* YGa3 in R-3m, rhombohedral: PBEsol D(E) averaged from about 0.4 eV below to about 0.4 eV above EF 0.348 states/eV per atom
* In8N5As3 in P3m1, trigonal, neutral vacancy on the N sublattice (V_N) (site 1 of 5), cell size N_atoms = 48: HSE06 D(E) averaged from about 0.4 eV below to about 0.4 eV above EF 0.115 states/eV per atom
* CuCN2 in Cmcm, sheet, 1 layer: rMS-RPBEl D(E) averaged from about 0.4 eV below to about 0.4 eV above EF 0.306 states/eV per atom
* Ca4InSb in P4/mmm: HSE06 D(E) averaged from about 0.4 eV below to about 0.4 eV above EF 0.240 states/eV per atom
* AlB2-type hafnium diboride: LDA D(E) averaged from about 0.4 eV below to about 0.4 eV above EF 0.095 states/eV per atom
* ordered Sn0.5Ge2.5C in Cm, monoclinic, Si incorporated on the C sublattice (Si_C) (next to 2 Ge and 2 Sn), 1 out of 8: HISS D(E) averaged from about 0.4 eV below to about 0.4 eV above EF 0.010 states/eV per atom
* Mg3Y3Ir2Zn in P31m, trigonal, La incorporated on the Y sublattice (La_Y), 1 out of 9: vdW-DF-cx D(E) averaged from about 0.4 eV below to about 0.4 eV above EF 0.638 states/eV per atom
* Ta6C3N in R3, rhombohedral: PBEsol D(E) averaged from about 0.4 eV below to about 0.4 eV above EF 0.393 states/eV per atom
* Sc3FeSi3 in C2/m, monoclinic: optB88-vdW D(E) averaged from about 0.4 eV below to about 0.4 eV above EF 0.675 states/eV per atom
* Y3RhAg2Ga3 in P-62m, hexagonal: r2SCAN D(E) averaged from about 0.4 eV below to about 0.4 eV above EF 0.704 states/eV per atom
* Pt9CuSn2 in P4/mmm, tetragonal, neutral O in an interstitial position (O_i), cell size N_atoms = 24: PBEsol D(E) averaged from about 0.4 eV below to about 0.4 eV above EF 0.700 states/eV per atom
* Au7Cu2 in P-31m, trigonal: TM D(E) averaged from about 0.4 eV below to about 0.4 eV above EF 0.280 states/eV per atom
* AuAg3In2 in P3m1, trigonal, Mg incorporated on the Ag sublattice (Mg_Ag) (site 4 of 6), 1 out of 24: HISS D(E) averaged from about 0.4 eV below to about 0.4 eV above EF 0.277 states/eV per atom
* BaMgAu2Zn2 in C2/m, monoclinic, neutral vacancy on the Zn sublattice (V_Zn), cell size N_atoms = 24: r2SCAN D(E) averaged from about 0.4 eV below to about 0.4 eV above EF 0.419 states/eV per atom
* Hf3TaS2Te3Se3 in Pm: OFR2 D(E) averaged from about 0.4 eV below to about 0.4 eV above EF 0.359 states/eV per atom
* ferrosoferric oxide in Cmcm, orthorhombic: r2SCAN D(E) averaged from about 0.4 eV below to about 0.4 eV above EF 0.290 states/eV per atom, largest atomic spin magnetic moment 3.832 Bohr magnetons [experimental value: Fe3O4 (Fd-3m): ordered moment 3.82 μB (for Fe, A site, polarized neutron diffraction)]